At the DFT-PBEsol level, MnRb3O4 [I-42m] (at 2 GPa) shows a mean atomic volume of 19.3 Å^3/atom.
According to DFT-PBEsol, Sc4C3 [I-43d] (-2.4% biaxial strain in the (110) plane) has a mean atomic volume of 12.6 Å^3/atom.
According to DFT-PBEsol, Ir6TiZr [Fm-3m] (-1.6% uniaxial strain along [001]) has a mean atomic volume of 14.6 Å^3/atom.
According to rVV10, C2N2Se3 [Pnma] (at 2 GPa) has an electron effective mass m* of 0.62 m_e.
According to DFT-HSE06, Ti4Sn3SrO12 [Amm2] (at 12 GPa) has a calculated minimum direct band gap of 1.858 eV.
According to DFT-PBEsol, CrBaF6 [R-3m] (spins ferromagnetic) has a calculated bandgap energy of 0.00 eV.
At the DFT-PBEsol level, Au3Pt5Co2Fe2 [Cm] shows a mean atomic volume of 14.4 Å^3/atom.
At the r2SCAN+D3(BJ) level, TiWS2Se2 [P-6m2] (+2.4% biaxial strain in the (0001) plane) shows a mean atomic volume of 20.5 Å^3/atom.
According to EAM (force field), Ni2PtFe3 [Cmmm] (+1.2% shear strain between [001] and [100]) has a strain energy of 0.467 meV per atom and a shear stress component of 1.084 GPa.
According to DFT-PBEsol, Cu2NiCo3 [P4mm] (+1% biaxial strain in the (001) plane) has a net magnetization of 0.89 μB per atom.
According to optB88-vdW, AlRhU [P-62m] (+2.25% uniaxial strain along [0001], other dimensions held) has a D(E) averaged from about 0.2 eV below to about 0.2 eV above EF of 1.601 states/eV per atom, a spin polarization near EF of 50.28 % and a highest spin moment of any atom of 1.859 μ_B. Experiment gives unstrained AlRhU (ZrNiAl type, P-62m) an ordered moment of 0.94 μB (for U, polarized neutron diffraction).
At the WC level, Au2Ni7 [P-62m] shows a D(E) averaged from about 0.2 eV below to about 0.2 eV above EF of 1.888 states/eV per atom, a spin polarization near EF of -79.99 % and a highest spin moment of any atom of 0.774 μ_B.
At the r2SCAN+rVV10 level, Cu2CaAs2 [P4/nmm] (remark: doubtful: it includes the strain energy of another functional's geometry) shows a ΔEf of -0.58 eV per atom.
At the r2SCAN+D3(BJ) level, Sn2CdMgO4 [Pmm2] shows a calculated bandgap energy of 0.60 eV.
According to MACE-MPA-0 (machine-learned potential), Sn3Rh7 [C2/m] (+3% uniaxial strain along [010]) has a mean atomic volume of 15.9 Å^3/atom.
According to WC, Mg3CoO4 [Cmmm] (remark: doubtful: it includes the strain energy of another functional's geometry) has a ΔEf of -2.39 eV per atom.
According to DFT-PBEsol, Ag2LaSrSi2 [Pmma] has a ΔEf of -0.47 eV per atom.
According to DFT-PBEsol, Nb3W2 [C2/m] has a D(E) averaged from about 0.2 eV below to about 0.2 eV above EF of 0.738 states/eV per atom, an isotropic shear modulus μ (Hill approximation) of 62.94 GPa, an isotropic Young's modulus in the Voigt–Reuss–Hill (VRH) scheme of 173.3 GPa, a Poisson's ratio (Voigt–Reuss–Hill average) of 0.377, a polycrystalline longitudinal elastic wave velocity vl of 4.960 km/s and a transverse elastic wave velocity in the polycrystal of 2.208 km/s.
According to WC, CoPdNi6 [P4/mmm] has a D(E) averaged from about 0.2 eV below to about 0.2 eV above EF of 1.297 states/eV per atom, a spin polarization near EF of -74.97 % and a highest spin moment of any atom of 1.874 μ_B.
According to DFT (LDA), Y2Pd2In [P4/mbm] (on the lattice of Np2Pd2In) has a D(E) averaged from about 0.2 eV below to about 0.2 eV above EF of 0.648 states/eV per atom.
According to HISS+SOC, NiCoGe2 [P21/m] has a calculated bandgap energy of 0.00 eV.
According to DFT (LDA), MgVO3 [R-3] (spins ferromagnetic) has a net magnetization of 0.20 μB per atom.
At the SevenNet-l3i5 (machine-learned potential) level, Ni2RuCo7 [P3m1] shows a ΔEf of 0.03 eV per atom.
At the optPBE-vdW level, BiZnPbH [P3m1] shows a mean atomic volume of 22.8 Å^3/atom.
According to DFT-r2SCAN, W3ReO12 [Im-3m] has a D(E) averaged from about 0.4 eV below to about 0.4 eV above EF of 0.132 states/eV per atom.
At the MACE-MPA-0 (machine-learned potential) level, IrRu7 [P-6m2] shows a bulk modulus B0 of 363 GPa.
At the DFT-r2SCAN level, Cs2RuCl5Br [I4mm] (-1.5% uniaxial strain along [100]) shows a calculated bandgap energy of 0.00 eV.
According to r2SCAN+rVV10, Al3B3N4Sb2 [P3m1] has a mean atomic volume of 12.4 Å^3/atom.
At the DFT-PBEsol level, SnZn5Ca5Li [Imm2] shows a ΔEf of -0.26 eV per atom.
At the DFT-PBEsol level, Zr4C3P [R-3m] (remark: without LO-TO splitting) shows a highest-frequency Γ mode without LO–TO splitting of 616 cm^-1.
At the DFT-r2SCAN level, SnBa3S4 [Pmm2] shows an isotropic shear modulus μ (Hill approximation) of 17.66 GPa, an isotropic Young's modulus in the Voigt–Reuss–Hill (VRH) scheme of 46.09 GPa, a Poisson's ratio (Voigt–Reuss–Hill average) of 0.305, a polycrystalline longitudinal elastic wave velocity vl of 3.797 km/s and a transverse elastic wave velocity in the polycrystal of 2.012 km/s.
According to PET-OMat-S (machine-learned potential), matlockite-type BaFCl [P4/nmm] (on the lattice of BaFBr) has a lowest optical-branch frequency at the BZ center (negative for an imaginary mode) of 68.91 cm^-1.